formula & system & method & remark & result \\
\hline
bond scission of adsorbed CH$_2$CH$_2$CO that gives CHCH$_2$CO* and H* on iridium (100) & - & harmonic transition-state theory on rev-vdW-DF2 & this method missed its lab check on barriers & log10 k$_{fwd}$ (s⁻¹) at 200 °C 11.1; log10 k$_{fwd}$ (s⁻¹) at 300 °C 11.6; log10 k$_{fwd}$ (s⁻¹) at 400 °C 11.9; log10 of the reverse rate coefficient in s⁻¹ per surface site at 300 °C, for unit coverages of the reacting species 7.5 \\
reaction H2* → 2 H* on Si-terminated tetragonal WSi2(112) precovered with 4.8 CH per nm² & 1.24 nm² surface supercell & harmonic transition-state theory on RPBE//rev-vdW-DF2 & the surface itself rearranges & log10 k$_{fwd}$ (s⁻¹) at 200 °C 2.5; log10 k$_{fwd}$ (s⁻¹) at 300 °C 3.8; log10 k$_{fwd}$ (s⁻¹) at 400 °C 4.7; log10 of the reverse rate coefficient in s⁻¹ per surface site at 300 °C, for unit coverages of the reacting species -3.9; log10(reaction probability per collision from the gas) at 300 °C, site blocking by the layer ignored -8.6 \\
dissociation of adsorbed SiCl$_2$F$_2$ into adsorbed SiCl$_2$F and F on the Si/Ti-terminated Ti$_5$Si$_3$(0001) surface & - & harmonic transition-state theory on r2SCAN+rVV10//rev-vdW-DF2 & the same calculation in rev-vdW-DF2 missed its lab check on barriers; run without spin, with rev-vdW-DF2's change with spin added; the program warned about an electronic state; the barrier may be too low, as DFT didn't follow the whole path; it probably has a faster way to split & log10 k$_{fwd}$ (s⁻¹) at 200 °C 10.3; log10 k$_{fwd}$ (s⁻¹) at 300 °C 10.7; log10 k$_{fwd}$ (s⁻¹) at 400 °C 11.0; log10 of the reverse rate coefficient in s⁻¹ per surface site at 300 °C, for unit coverages of the reacting species -2.8; log10 of the probability of reaction per surface impingement from the gas at 300 °C 0.0 \\
dissociation of adsorbed H$_2$ into 2 adsorbed H on Al/Ni-terminated NiAl(110) precovered with I at 7.5 atoms/nm² & 0.94 nm² surface supercell & harmonic transition-state theory on rev-vdW-DF2 & this method missed its lab check on clean surfaces' barriers; getting through the layer probably has a higher barrier & log10 k$_{fwd}$ (s⁻¹) at 200 °C 4.5; log10 k$_{fwd}$ (s⁻¹) at 300 °C 5.5; log10 k$_{fwd}$ (s⁻¹) at 400 °C 6.1; log10 of the reverse rate coefficient in s⁻¹ per surface site at 300 °C, for unit coverages of the reacting species 9.4; log10(reaction probability per collision from the gas) at 300 °C, site blocking by the layer ignored -6.4 \\
Hf(NH$_2$)Cl* + H* -> Hf(NH$_2$)* + HCl* on Hf/N-terminated HfN (100) & - & harmonic transition-state theory on rev-vdW-DF2 & this method missed its lab check on barriers; the saddle is only one stage's, and another may be higher; freeing the products takes more than this barrier; DFT didn't follow the whole path; a reactant or product has no intact minimum & lg(k$_f$/s⁻¹) at 200 °C, site-normalised, unit coverages -25.8; lg(k$_f$/s⁻¹) at 300 °C, site-normalised, unit coverages -18.9; lg(k$_f$/s⁻¹) at 400 °C, site-normalised, unit coverages -14.0 \\
the reaction SiH3N(CH3)2* → SiH2N(CH3)2* + H* on Ru/Si-terminated CsCl-type RuSi(110) precovered with 6.2 CO per nm² & 0.97 nm² cell & harmonic transition-state theory on optB88-vdW//rev-vdW-DF2 & the same calculation in rev-vdW-DF2 missed its lab check on clean surfaces' barriers; the surface itself rearranges; an adsorbed state may be short-lived; may be too fast, as any rise to the separated fragments isn't counted & log10 k$_{fwd}$ (s⁻¹) at 200 °C 7.0; log10 k$_{fwd}$ (s⁻¹) at 300 °C 8.1; log10 k$_{fwd}$ (s⁻¹) at 400 °C 8.8 \\
dissociation of adsorbed SiClI$_3$ into adsorbed SiI$_3$ and Cl on the Co/Si-terminated CoSi$_2$(110) surface & - & harmonic transition-state theory on r2SCAN+rVV10//rev-vdW-DF2 & the same calculation in rev-vdW-DF2 missed its lab check on barriers; a lower path, on which other bonds change too, may exist & log10 k$_{fwd}$ (s⁻¹) at 200 °C 5.4; log10 k$_{fwd}$ (s⁻¹) at 300 °C 6.7; log10 k$_{fwd}$ (s⁻¹) at 400 °C 7.7; log10 of the reverse rate coefficient in s⁻¹ per surface site at 300 °C, for unit coverages of the reacting species -4.4; log10 of the probability of reaction per surface impingement from the gas at 300 °C -0.3 \\
reaction AlH3(N(CH3)3)* → AlH2(N(CH3)3)* + H* on Ru(0001) precovered with 1.3 hfac per nm² & 1.59 nm² cell, hfac: hexafluoroacetylacetonate & harmonic transition-state theory on rev-vdW-DF2 & this method missed its lab check on clean surfaces' barriers; it may split as it lands; may be too fast, as any rise to the separated fragments isn't counted & log10 k$_{fwd}$ (s⁻¹) at 200 °C 12.9; log10 k$_{fwd}$ (s⁻¹) at 300 °C 13.0; log10 k$_{fwd}$ (s⁻¹) at 400 °C 13.1 \\
reaction SiH2I2* → SiH2I* + I* on Si-terminated IrSi(011) (axes b < a < c) precovered with 4.4 PF3 per nm² & 1.57 nm² surface supercell & harmonic transition-state theory on optB88-vdW//rev-vdW-DF2 & the same calculation in rev-vdW-DF2 missed its lab check on clean surfaces' barriers & log10 k$_{fwd}$ (s⁻¹) at 200 °C -3.4; log10 k$_{fwd}$ (s⁻¹) at 300 °C -0.8; log10 k$_{fwd}$ (s⁻¹) at 400 °C 1.0; log10(reaction probability per collision from the gas) at 300 °C, site blocking by the layer ignored -13.5 \\
bond scission of adsorbed HCOOH that gives CHOH* and O* on rhodium (100) & - & harmonic transition-state theory on RPBE//rev-vdW-DF2 & - & log10 k$_{fwd}$ (s⁻¹) at 200 °C -0.1; log10 k$_{fwd}$ (s⁻¹) at 300 °C 1.9; log10 k$_{fwd}$ (s⁻¹) at 400 °C 3.4; log10 of the reverse rate coefficient in s⁻¹ per surface site at 300 °C, for unit coverages of the reacting species 5.1; log10 of the probability of reaction per surface impingement from the gas at 300 °C -13.0 \\
reaction cyclo[C(CH3)CH2CH2CHCH]* → MeCpH* + H* on Si-terminated ZrSi2(021) (axes c < a < b) & MeCpH: 1-methylcyclopentadiene & harmonic transition-state theory on optB88-vdW//rev-vdW-DF2 & the same calculation in rev-vdW-DF2 missed its lab check on barriers & log10 k$_{fwd}$ (s⁻¹) at 200 °C 1.9; log10 k$_{fwd}$ (s⁻¹) at 300 °C 3.9; log10 k$_{fwd}$ (s⁻¹) at 400 °C 5.2; log10 of the reverse rate coefficient in s⁻¹ per surface site at 300 °C, for unit coverages of the reacting species 3.1 \\
reaction Al(C2H5)3* → Al(C2H5)2* + C2H5* on Al-terminated γ-TiAl(110) precovered with 7.3 Br per nm² & 1.37 nm² surface supercell & harmonic transition-state theory on optB88-vdW//rev-vdW-DF2 & the same calculation in rev-vdW-DF2 missed its lab check on clean surfaces' barriers; the surface itself rearranges; the layer has a lower arrangement that the search missed; the saddle has no imaginary mode on a rigid slab; may include a further rebuilding of the surface; the saddle is mainly another motion than the bond's breaking; may be too fast, as any rise to the separated fragments isn't counted & log10 k$_{fwd}$ (s⁻¹) at 200 °C 8.0; log10 k$_{fwd}$ (s⁻¹) at 300 °C 8.8; log10 k$_{fwd}$ (s⁻¹) at 400 °C 9.4 \\
AlH(CH$_3$)* → Al(CH$_3$)* + H* step on Al-terminated D0₂₃-ZrAl$_3$(110) & - & harmonic transition-state theory on rev-vdW-DF2 & this method missed its lab check on barriers & log10 k$_{fwd}$ (s⁻¹) at 200 °C 11.4; log10 k$_{fwd}$ (s⁻¹) at 300 °C 11.8; log10 k$_{fwd}$ (s⁻¹) at 400 °C 12.1; log10 of the reverse rate coefficient in s⁻¹ per surface site at 300 °C, for unit coverages of the reacting species 11.9 \\
reaction Mo(CH2CHCH2)Cp(CO)* → MoCp(CO)* + CH2CHCH2* on Mo(321) & - & harmonic transition-state theory on RPBE//rev-vdW-DF2 & an adsorbate's ring lies on the surface, and has nearly left its metal & log10 k$_{fwd}$ (s⁻¹) at 200 °C 8.7; log10 k$_{fwd}$ (s⁻¹) at 300 °C 9.5; log10 k$_{fwd}$ (s⁻¹) at 400 °C 10.1 \\
reaction AlH3(N(CH3)3)* → AlH2(N(CH3)3)* + H* on Al/Sc-terminated Al3Sc(111) precovered with 5.2 I per nm² & 1.16 nm² surface supercell & harmonic transition-state theory on optB88-vdW//rev-vdW-DF2 & the same calculation in rev-vdW-DF2 missed its lab check on clean surfaces' barriers; the layer rearranges into a higher form than its reference, and a lower one may exist; may be too fast, as any rise to the separated fragments isn't counted & log10 k$_{fwd}$ (s⁻¹) at 200 °C 10.8; log10 k$_{fwd}$ (s⁻¹) at 300 °C 11.0; log10 k$_{fwd}$ (s⁻¹) at 400 °C 11.2 \\
reaction Al(CH$_3$)Cl* → AlCl* + CH$_3$* on Al/Cu-terminated θ-CuAl$_2$(101) & - & harmonic transition-state theory on r2SCAN+rVV10//rev-vdW-DF2 & the same calculation in rev-vdW-DF2 missed its lab check on barriers & log10 k$_{fwd}$ (s⁻¹) at 200 °C 5.5; log10 k$_{fwd}$ (s⁻¹) at 300 °C 6.6; log10 k$_{fwd}$ (s⁻¹) at 400 °C 7.3; log10 of the reverse rate coefficient in s⁻¹ per surface site at 300 °C, for unit coverages of the reacting species 6.4 \\
SiH$_3$Cl* → SiH$_2$Cl* + H* over Si-terminated NbSi$_2$(10$\bar{1}$2) in the presence of 3.9 N(CH$_3$)$_2$ per nm² & 1.53 nm² surface supercell & harmonic transition-state theory on rev-vdW-DF2 & this method missed its lab check on clean surfaces' barriers; an adsorbed state may be short-lived; the layer rearranges into a higher form than its reference, and a lower one may exist & log10 k$_{fwd}$ (s⁻¹) at 200 °C 10.6; log10 k$_{fwd}$ (s⁻¹) at 300 °C 10.6; log10 k$_{fwd}$ (s⁻¹) at 400 °C 10.7 \\
SiCl$_2$I* decomposition to SiClI* + Cl* on the Si termination of C49-TiSi$_2$(021) in the a < c < b cell setting & - & harmonic transition-state theory on rev-vdW-DF2 & this method missed its lab check on barriers; the surface itself rearranges; a bond is so stretched that an adsorbate may be little more than its pieces; further bonds break past the saddle & log10 k$_{fwd}$ (s⁻¹) at 200 °C 12.4; log10 k$_{fwd}$ (s⁻¹) at 300 °C 12.4; log10 k$_{fwd}$ (s⁻¹) at 400 °C 12.4 \\
the reaction Ta(CH3)2(NH)Cl2* → Ta(CH3)2NCl2* + H* on N-terminated ε-TaN(10-11) & - & harmonic transition-state theory on RPBE//rev-vdW-DF2 & the barrier may be far too high, as the path may not begin at the reactant's lowest pose & log10 k$_{fwd}$ (s⁻¹) at 200 °C 4.4; log10 k$_{fwd}$ (s⁻¹) at 300 °C 6.2; log10 k$_{fwd}$ (s⁻¹) at 400 °C 7.4 \\
reaction Ni(CH2CHCH2)(Cp)* → Ni(Cp)* + CH2CHCH2* on Ni/Si-terminated NiSi(010) (axes b < a < c) & - & harmonic transition-state theory on RPBE//rev-vdW-DF2 & - & log10 k$_{fwd}$ (s⁻¹) at 200 °C 12.3; log10 k$_{fwd}$ (s⁻¹) at 300 °C 12.3; log10 k$_{fwd}$ (s⁻¹) at 400 °C 12.4; log10 of the reverse rate coefficient in s⁻¹ per surface site at 300 °C, for unit coverages of the reacting species -1.8; log10 of the probability of reaction per surface impingement from the gas at 300 °C -1.6 \\
bond scission of adsorbed Co(CH$_2$CHCH$_2$)(CO)$_3$ that gives Co(CH$_2$CHCH)(CO)$_3$* and H* on cobalt (0001) & - & harmonic transition-state theory on r2SCAN+rVV10//rev-vdW-DF2 & the same calculation in rev-vdW-DF2 missed its lab check on barriers; a ligand is bound by another atom than usual; its magnetic state may differ from rev-vdW-DF2's; it probably has a faster way to split & log10 k$_{fwd}$ (s⁻¹) at 200 °C 6.0; log10 k$_{fwd}$ (s⁻¹) at 300 °C 7.3; log10 k$_{fwd}$ (s⁻¹) at 400 °C 8.2 \\
the reaction Si3H8* + I* → SiH3SiH2SiH2* + HI* on Sc/Si-terminated ScSi(010) (axes c < a < b) & - & harmonic transition-state theory on r2SCAN+rVV10//rev-vdW-DF2 & the same calculation in rev-vdW-DF2 missed its lab check on barriers; the path's real top is probably higher; only an estimate, as no saddle converged & lg(k$_f$/s⁻¹) at 200 °C, site-normalised, unit coverages -15.9; lg(k$_f$/s⁻¹) at 300 °C, site-normalised, unit coverages -10.7; lg(k$_f$/s⁻¹) at 400 °C, site-normalised, unit coverages -7.1 \\
HCN* → CN* + H* step on the (001) face of Al/Cu-terminated η2-CuAl, indexed with b < c < a & - & harmonic transition-state theory on RPBE//rev-vdW-DF2 & - & log10 k$_{fwd}$ (s⁻¹) at 200 °C 6.0; log10 k$_{fwd}$ (s⁻¹) at 300 °C 7.2; log10 k$_{fwd}$ (s⁻¹) at 400 °C 8.1; log10 of the reverse rate coefficient in s⁻¹ per surface site at 300 °C, for unit coverages of the reacting species 5.0; log10 of the probability of reaction per surface impingement from the gas at 300 °C -1.8 \\
reaction Ru(chd)(CO)3* → Ru(chd)(CO)2* + CO* on Al-terminated RuAl(100) precovered with 22.3 Ru per nm² & 1.61 nm² cell, chd: 1,3-cyclohexadiene & harmonic transition-state theory on RPBE//rev-vdW-DF2 & the surface itself rearranges; may include the slab's own magnetism; the layer rearranges into a higher form than its reference, and a lower one may exist; an adsorbate's ring lies on the surface, and has nearly left its metal; it may split as it lands; the barrier may be too high, as the path starts above the reactants' lowest state; the search may have missed a lower arrangement of the layer; may be too fast, as any rise to the separated fragments isn't counted & log10 k$_{fwd}$ (s⁻¹) at 200 °C 10.6; log10 k$_{fwd}$ (s⁻¹) at 300 °C 11.1; log10 k$_{fwd}$ (s⁻¹) at 400 °C 11.4 \\
Al(CH$_3$)$_3$* → Al(CH$_3$)$_2$* + CH$_3$* on Al$_3$Ti(110) with Al termination and a N(CH$_3$)$_2$ precoverage of 3.6 per nm² & 1.4 nm² surface supercell & harmonic transition-state theory on r2SCAN+rVV10//rev-vdW-DF2 & the same calculation in rev-vdW-DF2 missed its lab check on clean surfaces' barriers; an adsorbed state may be short-lived; it may split as it lands; the layer rearranges into a higher form than its reference, and a lower one may exist; the barrier may be far too high, as the top wasn't joined to the reactant; no saddle, as the path falls straight to the products; further bonds break past the saddle & log10 k$_{fwd}$ (s⁻¹) at 200 °C -0.1; log10 k$_{fwd}$ (s⁻¹) at 300 °C 1.7; log10 k$_{fwd}$ (s⁻¹) at 400 °C 2.9 \\
reaction Ni(Me-amd)2* → Ni(CH3NC(CH3)NCH2)(Me-amd)* + H* on Al-terminated Ni2Al3(10-11) & Me-amd: N,N'-dimethylacetamidinate & harmonic transition-state theory on rev-vdW-DF2 & this method missed its lab check on barriers; the barrier may be too low, as DFT didn't follow the whole path & log10 k$_{fwd}$ (s⁻¹) at 200 °C 0.5; log10 k$_{fwd}$ (s⁻¹) at 300 °C 2.8; log10 k$_{fwd}$ (s⁻¹) at 400 °C 4.4; log10 of the reverse rate coefficient in s⁻¹ per surface site at 300 °C, for unit coverages of the reacting species -3.6; log10 of the probability of reaction per surface impingement from the gas at 300 °C 0.0 \\
bond scission of adsorbed CH$_3$C(CH$_2$)(CH$_3$)NH$_2$ that gives CH$_3$C(CH$_2$)$_2$NH$_2$* and H* on platinum (111) & - & harmonic transition-state theory on optB88-vdW//rev-vdW-DF2 & the same calculation in rev-vdW-DF2 missed its lab check on barriers & log10 k$_{fwd}$ (s⁻¹) at 200 °C 5.0; log10 k$_{fwd}$ (s⁻¹) at 300 °C 6.3; log10 k$_{fwd}$ (s⁻¹) at 400 °C 7.2; log10 of the reverse rate coefficient in s⁻¹ per surface site at 300 °C, for unit coverages of the reacting species 4.2 \\
cleavage of adsorbed cyclo[CH(SiCl)CHCHCHCH] into adsorbed cyclopentadienyl and adsorbed SiCl on the Si-terminated Mo$_5$Si$_3$(110) surface & - & harmonic transition-state theory on rev-vdW-DF2 & this method missed its lab check on barriers & log10 k$_{fwd}$ (s⁻¹) at 200 °C 5.4; log10 k$_{fwd}$ (s⁻¹) at 300 °C 6.8; log10 k$_{fwd}$ (s⁻¹) at 400 °C 7.8; log10 of the reverse rate coefficient in s⁻¹ per surface site at 300 °C, for unit coverages of the reacting species 9.1 \\